Computed values

Formula & Space group & Functional & Result \\
\hline
Ca2LaInO & P4/mmm & r2SCAN & ρλ product along the least favorable axis 273 ×10⁻¹⁶ Ω m² \\
AgIrCl2F4 & C2/m & r2SCAN & ρλ product along the least favorable axis 128 ×10⁻¹⁶ Ω m²; spin polarization P of the electric current -95 % \\
TiCrCu4Al2 & P4/mmm & r2SCAN & ρλ product along the least favorable axis 23.2 ×10⁻¹⁶ Ω m² \\
Ir2InGa2 & P4/mbm & r2SCAN & ρλ product along the least favorable axis 24.0 ×10⁻¹⁶ Ω m² \\
LaZrIn$_{2}$ & P4/mmm & r2SCAN & ρλ product along the least favorable axis 24.7 ×10⁻¹⁶ Ω m² \\
BaLaCu2Ge2 & P-3m1 & r2SCAN & ρλ product along the least favorable axis 173 ×10⁻¹⁶ Ω m² \\
YNi2Ge3 & I4/mmm & r2SCAN & ρλ product along the least favorable axis 20.8 ×10⁻¹⁶ Ω m² \\
Sr$_{2}$NiRhGa$_{4}$ & Amm2 & r2SCAN & ρλ product along the least favorable axis 23.0 ×10⁻¹⁶ Ω m² \\
Mg$_{4}$Co$_{2}$In$_{5}$ & P2/m & r2SCAN & ρλ product along the least favorable axis 30.1 ×10⁻¹⁶ Ω m² \\
La$_{2}$Y$_{2}$In & R$\bar{3}$m & r2SCAN & ρλ product along the least favorable axis 36.2 ×10⁻¹⁶ Ω m² \\
Mg$_{2}$Rh & P$\bar{6}$2m & r2SCAN & ρλ product along the least favorable axis 17.2 ×10⁻¹⁶ Ω m² \\
SrAuIn$_{2}$ & P2$_{1}$/m & r2SCAN & ρλ product along the least favorable axis 41.6 ×10⁻¹⁶ Ω m² \\
IrZn$_{3}$ & Pmmn & r2SCAN & ρλ product along the least favorable axis 18.3 ×10⁻¹⁶ Ω m² \\
La$_{2}$AuC$_{2}$ & C2/c & r2SCAN & ρλ product along the least favorable axis 47.8 ×10⁻¹⁶ Ω m² \\
TaPd$_{14}$Cu & P4/mmm & r2SCAN & ρλ product along the least favorable axis 13.9 ×10⁻¹⁶ Ω m² \\
ScZnGa & P$\bar{6}$m2 & r2SCAN & ρλ product along the least favorable axis 12.7 ×10⁻¹⁶ Ω m²; spin polarization P of the electric current -7 % \\
KCoTc2O8 & P-3 & r²SCAN+U & ρλ product along the least favorable axis 100 ×10⁻¹⁶ Ω m²; spin polarization P of the electric current -100 % \\
Pd$_{9}$Ge$_{2}$Bi & P4/mmm & r2SCAN & ρλ product along the least favorable axis 40.2 ×10⁻¹⁶ Ω m² \\
La$_{3}$Tl$_{5}$ & Cmcm & r2SCAN & ρλ product along the least favorable axis 36.5 ×10⁻¹⁶ Ω m² \\
ZnGa$_{5}$Al$_{4}$ & I4 & r2SCAN & ρλ product along the least favorable axis 10.7 ×10⁻¹⁶ Ω m² \\
Pt$_{3}$AuAs$_{8}$ & R$\bar{3}$ & r2SCAN & ρλ product along the least favorable axis 29.7 ×10⁻¹⁶ Ω m² \\
GdPd & Cmcm & r2SCAN & ρλ product along the least favorable axis 20.8 ×10⁻¹⁶ Ω m²; spin polarization P of the electric current -8 % \\
V$_{5}$Cr$_{3}$ & P4/mmm & r2SCAN & ρλ product along the least favorable axis 9.04 ×10⁻¹⁶ Ω m²; spin polarization P of the electric current -26 % \\
Au$_{3}$Ga & Cmcm & r2SCAN & ρλ product along the least favorable axis 15.9 ×10⁻¹⁶ Ω m² \\